According to HSE06, the Zn–Hf complex (Zn<sub>Al</sub>–Hf<sub>Al</sub>) in α-Al<sub>2</sub>O<sub>3</sub> (charge -1, spin 1/2, about C1 symmetry, nucleus: O with 3 Al at 1.82 to 1.94 Å and 1 Hf at 2.08 Å, 2.08 Å from the atom with the most spin) has a ¹⁷O hyperfine coupling (A<sub>xx</sub> + A<sub>yy</sub> + A<sub>zz</sub>)/3 of 2.84 MHz, an electron–nuclear dipolar coupling constant T for ¹⁷O (A∥ = A<sub>iso</sub> + 2T) of -5.48 MHz, a ¹⁷O NQCC of -2.63 MHz, a η of 0.89, a Voronoi atomic spin population ρ of 0.069 electrons and an atomic p spin population ρ<sub>p</sub> (PAW sphere) of 0.012 electrons.
According to r2SCAN on HSE06 geometries, Sc on Hf's site next to a vacancy of O in HfO2 (Pca21) (charge +2, spin 1/2, on the O site with 3 Hf at a mean 2.10 Å, about C1 symmetry, nucleus: O with 3 Hf at 2.03 to 2.26 Å, 2.54 Å from the atom with the most spin) (remark: the electron may be partly the host's own; in a test radical the isotropic part was over 25% off the all-electron value) has a ¹⁷O hyperfine coupling (A<sub>xx</sub> + A<sub>yy</sub> + A<sub>zz</sub>)/3 of -22.9 MHz and an electron–nuclear dipolar coupling constant T for ¹⁷O (A∥ = A<sub>iso</sub> + 2T) of -22.8 MHz.
At the PBEsol on HSE06 geometries level, the Sc–Ga complex (Sc<sub>Zr</sub>–Ga<sub>Zr</sub>) in baddeleyite (ZrO<sub>2</sub>) (charge -1, spin 1/2, about C1 symmetry, nucleus: O with 1 Ga at 1.92 Å and 2 Zr at 2.03 to 2.15 Å, 2.73 Å from the atom with the most spin) (remark: this charge is never the stable one) shows a ¹⁷O hyperfine coupling (A<sub>xx</sub> + A<sub>yy</sub> + A<sub>zz</sub>)/3 of -3.71 MHz, an electron–nuclear dipolar coupling constant T for ¹⁷O (A∥ = A<sub>iso</sub> + 2T) of -8.26 MHz, a ¹⁷O NQCC of -1.84 MHz and a Voronoi atomic spin population ρ of 0.051 electrons.